Simulation summary

HLE17 predicts that Co7Cr (P4/mmm, no. 123) has a density of states within about 0.2 eV of the Fermi energy of 0.691 states/eV per atom and a spin polarization ratio near the Fermi energy of -21.40 %. vdW-DF3-opt2 gives HfTaZr (P3m1, no. 156) a density of states within about 0.2 eV of the Fermi energy of 1.325 states/eV per atom and a ⟨vF⟩ of 2.789 10⁵ m/s. DFT (r2SCAN) predicts that Co2Ni2PdPt5 (P2/m, no. 10) (uniaxial [100] strain of +2%, laterally clamped) has a density of states within about 0.2 eV of the Fermi energy of 0.832 states/eV per atom, a spin polarization ratio near the Fermi energy of -50.64 %, a maximum local spin moment of 2.241 μ_B, an E_strained − E_unstrained of 5.770 meV/atom and a uniaxial stress σ (positive in tension) of 6.589 GPa. LAK gives B2 HfRu (Pm-3m, no. 221) (under uniaxial strain of +1.5% in the [111] direction) a density of states within about 0.2 eV of the Fermi energy of 0.150 states/eV per atom, a ⟨vF⟩ of 7.532 10⁵ m/s, an E_strained − E_unstrained of 2.695 meV/atom and a uniaxial stress σ (positive in tension) of 3.359 GPa. DFT (LDA) gives Ge2Pb2TiV3 (P3m1, no. 156) a density of states within about 0.2 eV of the Fermi energy of 0.687 states/eV per atom and a maximum local spin moment of 0.000 μ_B. WC predicts that GeInNbTa (P-3m1, no. 164) has a density of states within about 0.2 eV of the Fermi energy of 0.710 states/eV per atom. AM05 predicts that MgN5Zr4 (Immm, no. 71) ((001)-plane biaxial strain: +1.5%) has a density of states within about 0.2 eV of the Fermi energy of 0.256 states/eV per atom. DFT (r2SCAN) predicts that Cu5Pd (P-62m, no. 189) has a density of states within about 0.2 eV of the Fermi energy of 0.330 states/eV per atom, a G_Hill of 47.05 GPa, an isotropic Young's modulus in the Voigt–Reuss–Hill (VRH) scheme of 128.9 GPa, a c11 of 234.6 GPa, a c12 of 153.8 GPa and a c13 of 109.8 GPa. DFT-PBEsol predicts that Hf3PtSb2Zr3 (P-62m, no. 189) ((11-20)-plane biaxial strain: -0.5%) has a density of states within about 0.2 eV of the Fermi energy of 0.586 states/eV per atom, an E_strained − E_unstrained of 0.743 meV/atom and a ⟨σ∥⟩ (tension positive) of -1.156 GPa. DFT (r2SCAN) predicts that FeNi3Ti4 (P4/mmm, no. 123) has a density of states within about 0.2 eV of the Fermi energy of 1.088 states/eV per atom. r2SCAN+rVV10 predicts that CoPdSi4 (R-3m, no. 166) (lattice fixed to that of RuPdSi4) has a density of states within about 0.2 eV of the Fermi energy of 0.188 states/eV per atom. TPSS gives quaternary Heusler MnRhCoSn (F-43m) a density of states within about 0.2 eV of the Fermi energy of 0.281 states/eV per atom, a ⟨vF⟩ of 6.388 10⁵ m/s, a spin polarization ratio near the Fermi energy of 78.63 % and a maximum local spin moment of 3.460 μ_B. optB88-vdW predicts that Ag4Au5Mn (P2/m, no. 10) (remark: not the ground state) has a density of states within about 0.2 eV of the Fermi energy of 0.328 states/eV per atom, a spin polarization ratio near the Fermi energy of -24.28 % and a maximum local spin moment of 4.092 μ_B. GW (G0W0 from PBEsol) predicts that CoMn2Sn (F-43m, no. 216) has a density of states within about 0.2 eV of the Fermi energy of 0.982 states/eV per atom and a spin polarization ratio near the Fermi energy of -47.41 %. PBEsol+SOC gives UV2 (Fd-3m, no. 227) a density of states within about 0.2 eV of the Fermi energy of 1.880 states/eV per atom. hybrid DFT (HSE06) predicts that AlLaZn3 (I4mm, no. 107) (under uniaxial strain of +1.6% in the [110] direction) has a density of states within about 0.2 eV of the Fermi energy of 0.321 states/eV per atom. DFT (r2SCAN) predicts that NTi2Zn (P6_3/mmc, no. 194) (+1.12% [0001]/[11-20] shear strain) has a density of states within about 0.2 eV of the Fermi energy of 0.494 states/eV per atom, an E_strained − E_unstrained of 0.461 meV/atom and a shear stress of 1.014 GPa. vdW-DF2 gives Ag2BaGeSi (I4mm, no. 107) a density of states within about 0.2 eV of the Fermi energy of 0.420 states/eV per atom. WC gives Fe2SnSi (P4/mmm) (on the lattice of Fe2GaSi) a density of states within about 0.2 eV of the Fermi energy of 0.359 states/eV per atom and a ⟨vF⟩ of 3.045 10⁵ m/s. DFT (LDA) gives Ag8Pb (I4/mmm, no. 139) (remark: doubtful) a density of states within about 0.2 eV of the Fermi energy of 0.227 states/eV per atom. DFT (r2SCAN) gives AlMnNi2 (Cmmm, no. 65) (lattice fixed to that of MnPt2Al) a density of states within about 0.2 eV of the Fermi energy of 0.417 states/eV per atom, a ⟨vF⟩ of 5.725 10⁵ m/s, a spin polarization ratio near the Fermi energy of -5.41 % and a maximum local spin moment of 4.061 μ_B. DFT-PBEsol gives Ti2TaIr (P42/mmc) a density of states within about 0.2 eV of the Fermi energy of 1.035 states/eV per atom and a relative energy vs. the Ama2 polymorph of 5.93 meV/atom. HISS gives Co2La6Mn (P-31m, no. 162) (remark: doubtful) a density of states within about 0.2 eV of the Fermi energy of 0.698 states/eV per atom. DFT (LDA) predicts that Au2Ge3 (P6_3/mmc, no. 194) has a density of states within about 0.2 eV of the Fermi energy of 0.438 states/eV per atom.